| Crystal | Space group | Case | Theory | Remark | Result |
|---|---|---|---|---|---|
| interstitial O near the interface of amorphous Al2O3 on monolayer MoS2 | - | 5.5 Å into the amorphous Al2O3 from interface 1, bonded to 2 Al + 1 O at charge +1, bonded to 3 Al at charge -2 | TASK | one site in one model; one charge is only metastable; the glass itself may hold the carrier; the same calculation in HSE06 missed its lab check | defect level (+1/0) above the valence band edge of monolayer MoS2 -0.52 eV |
| a single Nb adatom on Al(100) | - | - | transition-state theory on RPBE | the same calculation in r2SCAN+rVV10 missed its lab check on barriers; the adatom is metastable, as it's lower once it enters or rearranges the surface; functionals disagree on its spin; the prefactor is assumed, and may be tenfold off; only a scale, as the barrier is under 3 kT | per-path rate constant for adatom exchange with a surface atom at 400 °C 1.2e+12 s⁻¹ |
| amorphous In-Zn oxide (In:Zn = 2:1) | - | O atom (neighbours Zn at 1.88 Å (which has 4 O), Zn at 2.01 Å (5 O), In at 2.12 Å (6 O); 2.95 Å from the defect) at an O vacancy (charge +2; the missing O was bonded to 2 In and 1 Zn; nearest metals In at 2.1 Å, Zn at 2.4 Å, In at 3.0 Å, Zn at 3.0 Å and In at 3.2 Å), 1 eV broadening, energy scale calibrated to ZnO's measured peak | r2SCAN with a full core hole | not checked against measurements; a learned potential made the glass; includes a lasting rearrangement of the glass | O K-edge σ_abs at peak 1 of 3 0.95 Mb; X-ray absorption cross-section σ at the 2nd of 3 O K-edge peaks 0.53 Mb; peak absorption cross section σ_peak at the oxygen K edge (3rd peak out of 3) 0.47 Mb |
| gas-phase silylation MoH2(EtCp)2 + SiH4 → MoH2(EtCp)(SiH3) + EtCpH | - | EtCpH: 1-ethylcyclopentadiene | ωB97M-V//ωB97X-D3(BJ) | not checked against measurements; the saddle lies below the separated products; part of the path wasn't followed, so the barrier may be higher | transition-state enthalpy relative to the separated reactants at 298 K for the triplet pathway 235.8 kJ mol⁻¹ |
| 3C-GaP | - | Ti on the Ga site, net spin moment: 0 μB for charge +1, 1 μB for charge 0 | DD-r2SCAN | such values missed their lab check | ΔE_rel at q = +1, initial geometry q = 0 0.14 eV; electron–phonon coupling strength (Huang–Rhys factor) in charge state +1, from the geometry of charge state 0 4.8; ħω_eff, charge state q = +1, along the +1/0 configuration coordinate 28 meV; ΔE_rel at q = 0, initial geometry q = +1 0.14 eV; electron–phonon coupling strength (Huang–Rhys factor) in charge state 0, from the geometry of charge state +1 4.8; ħω_eff, charge state q = 0, along the +1/0 configuration coordinate 28 meV |
| amorphous indium gallium zinc oxide with an atomic ratio of In:Ga:Zn = 1:3:2 | - | O atom (bonded to 1 In, 1 Ga and 2 Zn; 3.38 Å from the defect) at an O vacancy holding one H (charge +1; as H on metal; the missing O was bonded to 2 In, 1 Ga and 1 Zn; nearest metals In at 2.0 Å, Zn at 2.1 Å, In at 2.4 Å, Ga at 3.0 Å and Ga at 3.3 Å) | HSE06 on r2SCAN geometries | such values missed their lab check; a learned potential made the glass | ¹⁷O quadrupolar coupling constant C_Q 3.50 MHz |
| β-Si3N4(0001) with a mixed termination of 6.0 OH nm⁻² and 6.0 NH nm⁻² | - | etch step (*N)2(*NH)SiF + HF(g) → (*N)2SiF2···*NH2 (HF adding across the Si-N back bond (to *NH)), simulation box with 1.50 nm² in-plane area | RPBE//r2SCAN+rVV10 | r2SCAN+rVV10 missed its lab check on barriers; the surface is metastable, as it has a lower form | barrier height ΔE‡ above the adsorbed pre-reaction complex 1.57 eV |
| the first intermediate in the aqueous cleavage of the Si-N bond of SiH(OH)2-NHSiH3 (a cluster model of silicon nitride) by HO2⁻ (keeping its O-O bond) | - | 3 further explicit waters, etchant at 1 mol/L, associative path; at this point: adduct | ωB97M-V/SMD//B3LYP-D4 | - | WBI of the Si–N bond to the leaving group 0.70; IAO net charge q(Si) of the central atom 1.57 e; IAO partial charge of the leaving nitrogen atom -1.17 e |
| bare Si0.5Ge0.5(100) slab with surface dimers buckled in a p(2 × 2) pattern | - | F atom (bonded to Si of the surface; F-surface Si 1.62 Å) of reacted XeF2 (split into Xe (with no bond to the surface) and 2 × F (on Si)), 0.82 nm⁻² coverage | PBEsol ΔSCF on r2SCAN+rVV10 geometries | its lab check passed, but had no case like this; one random arrangement of the alloy; other products may be lower | F 1s binding energy (referenced to the vacuum level of the adsorbate-free surface, calibrated to one measured line) 690.01 eV |
| reaction Ru(C2H5)Cp(CO)2* → RuCp(CO)2* + C2H5* on Ru(10-15) precovered with 8.9 CO per nm² | - | slab area 1.69 × 10⁻¹⁴ cm² per cell | optB88-vdW//rev-vdW-DF2 | the same calculation in rev-vdW-DF2 missed its lab check on clean surfaces' barriers; the barrier may be far too high, as the path may not begin at the reactant's lowest pose; any barrier to entering the layer is left out | apparent activation barrier, referenced to the gas-phase reactant -1.20 eV |
| F-covered monoclinic ZrO2(-111), 18.0 F atoms/nm² | - | top Zr atom (originally bonded to 6 F; already out on the surface, 6.4 Å from its lattice site) carrying 1 OCH3 (the surface has 1 F fewer), on a reconstructed surface, cell area 1.33 nm² | r2SCAN+rVV10 | includes a rearrangement of the surface; the surface has many rebuilt forms, and lower ones may exist; the surface is metastable, as it has a lower form | Bader charge of the Zr atom 2.79 e; total Bader charge of the ligands -0.57 e; outward movement of the Zr atom -2.73 Å; minimum bond length of the Zr atom to the surface 2.04 Å; number of remaining Zr–surface bonds 6 |
| I substituting for one Al atom in the top layer of Al/Ru-terminated RuAl(110) | - | off-site relaxation of I | r2SCAN+rVV10 on rescaled rev-vdW-DF2 geometries | the same calculation in rev-vdW-DF2 missed its lab check on pure metals; the slab may have a lower magnetic state | E_sub (I from HI(g) − ½H2(g), Al to Al(s)) 0.29 eV; seg. energy (ref. like site at depth 4.2 Å, negative favors this site) -2.99 eV |
| Ir(acac)3* → Ir(acac)2* + acac* on CH3-modified Ir(111) (CH3 coverage 3.7 nm⁻²) | - | 1.61 nm² cell, acac: acetylacetonate | optB88-vdW//rev-vdW-DF2 | the same calculation in rev-vdW-DF2 missed its lab check on clean surfaces' barriers; any barrier to entering the layer is left out; DFT didn't follow the whole path | apparent activation barrier, referenced to the gas-phase reactant -0.10 eV |
| hydrogen-covered (110) surface of silicon | - | reaction GeH3SiH3(g) + H* → GeH3* + SiH4(g) (exchange with a surface group; the molecule's Ge atom gives one of its own H atoms to the leaving group, and takes the surface's) at a surface Si atom, simulation box cross-sectional area: 1.25 nm2 | r2SCAN+rVV10 | its k-points omit Γ, so the gap may be too wide | highest occupied orbital energy E_HOMO of the unreacted slab (vacuum level at zero) -5.30 eV; energy of the slab's lowest unoccupied state relative to the vacuum level before reaction -3.23 eV; vacuum-referenced highest occupied level of the reacted slab once any volatile product has desorbed -5.33 eV; lowest unoccupied eigenvalue of the final-state slab (E_vac = 0, any gas-phase product removed) -3.27 eV |
| cubic Y2O3 | Ia-3 | Zr–Si complex (Zr_Y–Si_Y), charge -1, C1 symmetry, atom: the defect's Si, with 2 O as neighbours | r2SCAN | - | largest eigenvalue of the on-site force-constant matrix (all other atoms held fixed) 24.6 eV/Å²; self-force constant along the middle principal axis with the rest of the lattice frozen 17.9 eV/Å²; lowest eigenvalue of the single-atom Hessian (all other atoms frozen) 4.72 eV/Å² |
| V_O near the amorphous-Al2O3/ZnO(11-20) interface | - | ZnO side of interface 2, d = 0.6 Å, NN = 1 Al + 3 Zn | HSE06 | one site in one model | total spin magnetisation in charge state +2 0.00 Bohr magnetons; smallest Zn-Zn interatomic distance across the vacant site (charge state +2) 3.53 Å |
| hexagonal titanium silicide (Ti5Si3) | P6_3/mcm | one H atom captured by the Ti monovacancy, lowest in energy of the symmetry-distinct Ti sites, H–Ti coordination number 5 | PBEsol on rescaled r2SCAN geometries | not checked against measurements; includes the vacancy's move to another kind of site; a site further from the vacancy may bind it more | binding energy of interstitial hydrogen to the vacancy excluding ZPE (positive for attraction) -0.48 eV; H–vacancy binding energy (relative to interstitial H, positive for attraction, with r2SCAN ZPE correction) -0.49 eV |
| alpha-quartz GeO2 | P3121 | Si on Ge's site, charge 0, C2 symmetry, local vibrational mode: the 7th highest of 10, in a phonon gap | r2SCAN | its lab check passed, but had no case like this; may lie within the host's longitudinal optical band | change in harmonic wavenumber when the defect's silicon-28 atom is replaced by silicon-30 -6.7 1/cm |
| clean Ge(001)-(2×1) apart from the reaction site | - | reaction CH3* → CH2* + H* (decomposition of an adsorbed fragment; the group's H moves to a surface Ge atom that is bonded to its site, and its C atom bonds to a surface Ge atom that is bonded to its site) at neighbouring atoms of two dimers in one row (Ge-CH3 and Ge-H), slab model with a 2.56 nm² lateral cell | rev-vdW-DF2//r2SCAN+rVV10 | not checked against measurements | energy change of the reaction 0.58 eV |
| lone Y adatom on the bare (010) face of NiSi (space group No. 62 in the Pnma setting, b shortest) | - | - | r2SCAN+rVV10 | the adatom is metastable, as it's lower once it enters or rearranges the surface; the thin slab distorts; the surface is metastable, as it has a lower form | shortest distance to an Ni atom at the most stable adsorption site 2.63 Å; vertical adatom height in the most favourable adsorption site, referenced to the clean surface's outermost atom 1.41 Å; Bader charge at the most stable site 1.60 e; absolute Hirshfeld spin moment of the adatom at its most stable site 0.00 Bohr magnetons |
| the reaction MoCp2* → Mo(cyclo[CCHCHCHCH])(Cp)* + H* on Si-terminated hexagonal MoSi2(10-11) | - | - | harmonic transition-state theory on RPBE//rev-vdW-DF2 | a lower path, on which other bonds change too, may exist; a much lower path may exist | log10 of the backward rate constant in site⁻¹ s⁻¹ at 300 °C and unit coverages -3.4 |
| hydroxylated wurtzite ZnO(0001), with 5.6 bridging OH per nm² | - | reaction O-H* + InCl3 → O-InCl2* + HCl (first ligand exchange), simulation box cross-sectional area: 1.08 nm2 | RPBE//r2SCAN+rVV10 | r2SCAN+rVV10 missed its lab check on barriers; the polar slab has an unscreened field; the saddle may be that of another motion | E_a from an intermediate 2.08 eV; E(TS) − E(separated reactants) -0.10 eV; E_a,rev from an intermediate 0.99 eV; overall energy barrier including desorption (largest rise from any state to a subsequent one) 2.08 eV |
| reaction Pt(acac)2(g) + 4 chd(g) → Pt(s) + 2 Hacac(g) + 4 C6H6(g) + 3 H2(g) | - | Hacac: acetylacetone (enol), acac: acetylacetonate, chd: 1,3-cyclohexadiene | RPBE//rev-vdW-DF2 | this method missed its lab check, putting depositions too far uphill | reaction energy without zero-point or thermal corrections -2.58 eV; Gibbs free energy of reaction at 200 °C and 1 bar partial pressure of each gas -5.69 eV; Gibbs free energy of reaction at 300 °C and 1 bar partial pressure of each gas -6.20 eV; Gibbs free energy of reaction at 400 °C and 1 bar partial pressure of each gas -6.71 eV |
| pristine NiAl(110) | - | ordered monolayer of the phosphonic acid C10H6F17O3P (R-PO(OH)2 → RPO3H* + ½ H2, R = 1H,1H,2H,2H-perfluorodecyl) | optB88-vdW on rev-vdW-DF2 geometries | not checked against measurements; a small difference, which magnifies errors | reaction energy per additional molecule as coverage goes from 2.47 to 2.89 nm⁻² (negative if favourable) -4.4 eV; reaction energy per additional molecule as coverage goes from 2.89 to 3.46 nm⁻² (negative if favourable) -3.3 eV |